Calculated properties

Calculations on the product complex of the gas-phase ligand exchange Zr(N(CH3)2)4 + AlH3 → ZrH(N(CH3)2)3 + AlH2(N(CH3)2) (spin-zero state) with ωB97X-D3(BJ) yield a Zr–N separation for the bond that undergoes scission in the reaction of 2.32 Å, a MBO(Zr–N) for the bond broken during the reaction of 0.44, an Al–H separation for the bond that undergoes scission in the reaction of 4.27 Å, a MBO(Al–H) for the bond broken during the reaction of 0.00, a r(Zr–H) for the bond made in the reaction of 1.89 Å and a Mayer bond order of the Zr–H bond formed in the reaction of 0.96.